Calculations on YPtSi in Pnma (r2SCAN structure, axes b < a < c) with HSE06 + Boltzmann transport with a constant relaxation time (remark: the same calculation in r2SCAN missed its lab check on Hall coefficients for a constant mean free path; a component's sign depends on the scattering that is assumed; so anisotropic that a polycrystal's value can lie far from the mean) yield an ordinary R_H (B ∥ a, B → 0, 295 K) of 6.42 ×10⁻¹⁰ m³/C, an ordinary Hall coefficient for B ∥ b and ω_cτ ≪ 1 at 295 K (R_H < 0 for electrons) of 0.412 ×10⁻¹⁰ m³/C, a low-field ordinary Hall coefficient R_H at 295 K for B ∥ c of 3.76 ×10⁻¹⁰ m³/C and a direction-averaged ordinary low-field Hall coefficient R_H at 295 K (negative for electrons) of 3.53 ×10⁻¹⁰ m³/C.
Calculations on a surface Ir atom (bonded to 9 Ir, and to In of the adsorbate; level with the adsorbate-free surface's top heavy atom; one of 3 alike) beside reacted InCl3 (split into Cl2In (on Ir) and Cl (on Ir)) on bare Ir(111) (coverage 0.98 per nm²) with r²SCAN on r²SCAN+rVV10 geometries (remark: other products may be lower) yield a net Bader charge of the iridium atom in the ground state of -0.21 e, a QTAIM charge of Ir in the presence of the core hole, including the hole's charge of -0.36 e and an initial-state Ir 4f7/2 CLS range over like atoms (max − min) of 0.12 eV.
Calculations on polar orthorhombic (Pca21) Hf0.5Zr0.5O2 with La on 6.25% of the cation sites, Ti on 3.12% of the cation sites and compensating vacancies on 1.56% of the O sites (stress-free, one quasi-random Zr15Hf14La2TiO63 cell, single domain, axis 1 the long one and 3 along the polarization as counted from fluorite) with DFT-LDA (remark: not checked against measurements) yield a piezoelectric strain coefficient d33 of -3.4 pm/V, a piezoelectric strain coefficient d31 of -0.6 pm/V, a piezoelectric strain coefficient d32 of -2.7 pm/V, a piezoelectric strain coefficient d15 of -2.0 pm/V, a piezoelectric strain coefficient d24 of 9.5 pm/V and an effective piezoelectric coefficient d33,f of a clamped film along c of -4.64 pm/V.
With ωB97M-V//ωB97X-D3(BJ), we obtain for the gas-phase dissociative ionization e⁻ + MoCl5(OH) → MoCl5⁺ + OH + 2 e⁻ (remark: not checked against measurements) a thermochemical onset at 0 K of 11.16 eV.
Calculations on a single gas-phase pair of neutral S and Te atoms (pair energy minus the sum of the isolated-atom energies, lowest state found) with scalar-relativistic Hartree-Fock (remark: not checked against measurements) yield a potential energy of interaction with the atoms 0.25 Å apart of 8749.3 eV, a potential energy of interaction with the atoms 0.3 Å apart of 5849.9 eV, a potential energy of interaction with the atoms 0.35 Å apart of 3999.8 eV, a potential energy of interaction with the atoms 0.45 Å apart of 2041.9 eV, a potential energy of interaction with the atoms 0.5 Å apart of 1528.6 eV and a potential energy of interaction with the atoms 0.6 Å apart of 913.0 eV.
Calculations on Br in place of one Zr atom 4.3 Å below the Si-terminated ZrSi2(021) surface (axes c < a < b, Br relaxes off the site) with BEEF-vdW on rescaled rev-vdW-DF2 geometries (remark: the same calculation in rev-vdW-DF2 missed its lab check on pure metals; metastable, as a structure with a displaced host atom lies lower; reference state: a host atom moved far off its site) yield an impurity segregation energy, E(this site) − E(same site type 4.6 Å deep) of 0.75 eV.
With ωB97M-V//ωB97X-D3(BJ), we obtain for the gas-phase dissociative electron attachment e⁻ + GeEtCl → GeEt + Cl⁻ (remark: not checked against measurements) a thermochemical onset at 0 K of 0.59 eV.
Calculations on a Si vacancy near the interface of SiO2 on Si(001) under 1.5% biaxial compression (Δz = 2.1 Å into Si from interface 1, site with coordination 4 (all Si)) with HSE06 hybrid DFT (remark: one site in one model; this method missed its lab check) yield a U_eff (q = 0) of 0.26 eV and a U_eff (q = -1) of 0.32 eV.